Simulation summary

Formula & Space group & Case & Method & Remark & Result \\
\hline
cubic scandium trialuminide (Al$_{3}$Sc) & Pm$\bar{3}$m, cubic & free-standing 0.61 nm thick (100) film, 3 atomic layers thick, Al-terminated top and bottom, top side covered with 6 ordered F adatoms per nm², current in the [011] direction at 300 K & r2SCAN & not checked against measurements & G$_{ball}$/W (ΔE$_{F}$ = -0.2 eV) 3.88 G₀/nm; G$_{ball}$/W (ΔE$_{F}$ = -0.1 eV) 4.29 G₀/nm; G$_{ball}$/W (ΔE$_{F}$ = +0.1 eV) 5.53 G₀/nm; G$_{ball}$/W (ΔE$_{F}$ = +0.2 eV) 5.68 G₀/nm \\
cubic zirconium nitride (ZrN) & Fm$\bar{3}$m, cubic & free-standing 1.37 nm thick (100) film, 6 atomic layers thick, [001] transport direction, T = 300 K & PBEsol on rescaled r2SCAN geometries & not checked against measurements & ballistic-limit G/W 15.3 G₀/nm; Sharvin conductance per unit area 0.867 ×10¹⁵ S/m²; specific ballistic conductance (G/A) divided by its bulk value 0.819; σ/σ$_{bulk}$ (same constant τ) 0.761 \\
cubic molybdenum (Mo) & Im$\bar{3}$m, cubic & free-standing 1.73 nm thick (100) film, 11 atomic layers thick, [011] transport direction, T = 300 K & PBEsol + non-self-consistent spin-orbit coupling on rescaled r2SCAN geometries & not checked against measurements & ballistic-limit G/W 19.3 G₀/nm; Sharvin conductance per unit area 0.871 ×10¹⁵ S/m²; specific ballistic conductance (G/A) divided by its bulk value 0.712; σ/σ$_{bulk}$ (same constant τ) 0.392 \\
hexagonal ruthenium (Ru) & P6$_{3}$/mmc, hexagonal & free-standing 1.88 nm thick (10-10) film, conduction along [1$\bar{2}$10] at 300 K, 16 layers of atoms, each face ending in Ru and cut 0.78 Å above the layer beneath & RPBE on rescaled r2SCAN geometries & not checked against measurements; functionals differ widely on its moments & ballistic-limit G/W 30.9 G₀/nm; Sharvin conductance per unit area 1.26 ×10¹⁵ S/m²; specific ballistic conductance (G/A) divided by its bulk value 0.881; σ/σ$_{bulk}$ (same constant τ) 0.681; majority-spin fraction of the ballistic conductance 51 % \\
Os & P63/mmc & free-standing 0.47 nm thick (10-10) film, 4 atomic layers, both faces Os-terminated and cut 0.79 Å above the next layer, 300 K, current along [1-210] & r2SCAN & not checked against measurements & ballistic-limit G/W 8.68 G₀/nm; Sharvin conductance per unit area 1.42 ×10¹⁵ S/m²; specific ballistic conductance (G/A) divided by its bulk value 1.21; σ/σ$_{bulk}$ (same constant τ) 0.841 \\
CoSi2 & Fm-3m & free-standing 0.71 nm thick (100) film, 5 atomic layers, both faces Si-terminated, with 7.1 N atoms/nm² adsorbed in an ordered layer on the top face, 300 K, current along [011] & RPBE on rescaled r2SCAN geometries & not checked against measurements & G$_{ball}$/W (ΔE$_{F}$ = -0.2 eV) 4.85 G₀/nm; G$_{ball}$/W (ΔE$_{F}$ = -0.1 eV) 4.90 G₀/nm; G$_{ball}$/W (ΔE$_{F}$ = +0.1 eV) 4.45 G₀/nm; G$_{ball}$/W (ΔE$_{F}$ = +0.2 eV) 4.53 G₀/nm \\
cubic ruthenium monosilicide (RuSi) & Pm$\bar{3}$m, cubic & free-standing 0.42 nm thick (111) film, 5 atomic planes, both outermost planes Si, [1$\bar{2}$1] transport at 300 K & RPBE on rescaled r2SCAN geometries & not checked against measurements & G$_{ball}$/W (ΔE$_{F}$ = -0.2 eV) 3.89 G₀/nm; G$_{ball}$/W (ΔE$_{F}$ = -0.1 eV) 4.18 G₀/nm; G$_{ball}$/W (ΔE$_{F}$ = +0.1 eV) 5.20 G₀/nm; G$_{ball}$/W (ΔE$_{F}$ = +0.2 eV) 4.34 G₀/nm \\
cubic iridium (Ir) & Fm$\bar{3}$m, cubic & free-standing 0.67 nm thick (111) film, slab of 3 atomic layers, ordered H adlayer (7.8 atoms/nm²) on the top surface, 300 K, transport along [1$\bar{2}$1] & RPBE on rescaled r2SCAN geometries & not checked against measurements & G$_{ball}$/W (ΔE$_{F}$ = -0.2 eV) 14.4 G₀/nm; G$_{ball}$/W (ΔE$_{F}$ = -0.1 eV) 14.2 G₀/nm; G$_{ball}$/W (ΔE$_{F}$ = +0.1 eV) 13.5 G₀/nm; G$_{ball}$/W (ΔE$_{F}$ = +0.2 eV) 14.3 G₀/nm \\
cubic nickel monoaluminide (NiAl) & Pm$\bar{3}$m, cubic & free-standing 3.04 nm thick (110) film, 15 atomic layers thick, [1$\bar{1}$0] transport direction, T = 300 K & r2SCAN & not checked against measurements & G$_{ball}$/W (ΔE$_{F}$ = -0.2 eV) 34.6 G₀/nm; G$_{ball}$/W (ΔE$_{F}$ = -0.1 eV) 35.3 G₀/nm; G$_{ball}$/W (ΔE$_{F}$ = +0.1 eV) 34.5 G₀/nm; G$_{ball}$/W (ΔE$_{F}$ = +0.2 eV) 35.2 G₀/nm \\
hexagonal molybdenum phosphide (MoP) & P$\bar{6}$m2, hexagonal & free-standing 1.12 nm thick (10-10) film, 8 atomic planes, asymmetric terminations, P-terminated upper surface with an ordered array of 9.7 N adatoms per nm², 300 K, current parallel to [1$\bar{2}$10] & r2SCAN & not checked against measurements; the adsorbed layer is unstable against desorbing as molecules & ballistic-limit G/W 8.10 G₀/nm; Sharvin conductance per unit area 0.560 ×10¹⁵ S/m²; specific ballistic conductance (G/A) divided by its bulk value 0.934; σ/σ$_{bulk}$ (same constant τ) 0.728; ballistic conductance ratio G/G$_{clean}$ (same crystallographic direction) 1.01 \\
Cu & Fm-3m & free-standing 2.28 nm thick (110) film, 18 atomic layers, 300 K, current along [001] & PBEsol on rescaled r2SCAN geometries & not checked against measurements & G$_{ball}$/W (ΔE$_{F}$ = -0.2 eV) 28.4 G₀/nm; G$_{ball}$/W (ΔE$_{F}$ = -0.1 eV) 28.4 G₀/nm; G$_{ball}$/W (ΔE$_{F}$ = +0.1 eV) 28.5 G₀/nm; G$_{ball}$/W (ΔE$_{F}$ = +0.2 eV) 28.4 G₀/nm \\
cubic ruthenium aluminide (RuAl) & Pm$\bar{3}$m, cubic & free-standing 0.78 nm thick (111) film, 9 atomic layers thick, Al-terminated top and bottom, top side covered with 6.5 ordered N adatoms per nm², current in the [10$\bar{1}$] direction at 300 K & RPBE on rescaled r2SCAN geometries & not checked against measurements & ballistic-limit G/W 4.56 G₀/nm; Sharvin conductance per unit area 0.451 ×10¹⁵ S/m²; specific ballistic conductance (G/A) divided by its bulk value 0.340; σ/σ$_{bulk}$ (same constant τ) 0.160; ballistic conductance ratio G/G$_{clean}$ (same crystallographic direction) 0.892 \\
tetragonal tantalum arsenide (TaAs) & I4$_{1}$md, tetragonal & free-standing 0.67 nm thick (112) film, [11$\bar{1}$] transport at 300 K, 6 atomic planes, top and bottom surfaces differ, upper one terminated by Ta & PBEsol + non-self-consistent spin-orbit coupling on rescaled r2SCAN geometries & not checked against measurements; functionals differ widely on its moments; very sensitive to the Fermi level & G$_{ball}$/W (ΔE$_{F}$ = -0.2 eV) 2.07 G₀/nm; G$_{ball}$/W (ΔE$_{F}$ = -0.1 eV) 1.93 G₀/nm; G$_{ball}$/W (ΔE$_{F}$ = +0.1 eV) 2.69 G₀/nm; G$_{ball}$/W (ΔE$_{F}$ = +0.2 eV) 2.55 G₀/nm \\
Co & Fm-3m & free-standing 0.2 nm thick (111) film, 1 atomic layer, 300 K, current along [10-1] & PBEsol & not checked against measurements & ballistic-limit G/W 8.21 G₀/nm; Sharvin conductance per unit area 3.18 ×10¹⁵ S/m²; specific ballistic conductance (G/A) divided by its bulk value 1.91; σ/σ$_{bulk}$ (same constant τ) 2.20; majority-spin fraction of the ballistic conductance 22 % \\
tetragonal tungsten disilicide (WSi$_{2}$) & I4/mmm, tetragonal & free-standing 2.97 nm thick (101) film, 30-atomic-layer slab, both surfaces Si-terminated, unrelaxed spacing of 0.99 Å to the subsurface W layer, T = 300 K, transport along [1$\bar{1}$$\bar{1}$] & PBEsol + non-self-consistent spin-orbit coupling on rescaled r2SCAN geometries & not checked against measurements & ballistic-limit G/W 8.97 G₀/nm; Sharvin conductance per unit area 0.234 ×10¹⁵ S/m²; specific ballistic conductance (G/A) divided by its bulk value 1.43; σ/σ$_{bulk}$ (same constant τ) 0.652 \\
cubic rhodium (Rh) & Fm$\bar{3}$m, cubic & free-standing 0.66 nm thick (111) film, 3 atomic layers thick, [10$\bar{1}$] transport direction, T = 300 K & RPBE on rescaled r2SCAN geometries & not checked against measurements & ballistic-limit G/W 17.5 G₀/nm; Sharvin conductance per unit area 2.03 ×10¹⁵ S/m²; specific ballistic conductance (G/A) divided by its bulk value 0.899; σ/σ$_{bulk}$ (same constant τ) 0.676 \\